Simulation summary

Compound	Space group	Method	Remark	HSE06-calculated average altermagnetic (AM) splitting of opposite-spin bands [eV]
orthorhombic Ba2La2Cu2ZnSiO10	Aea2, no. 41	a study of an altermagnet's splitting in HSE06 (with r2SCAN's k-mesh correction)	from a coarse k-mesh	0.100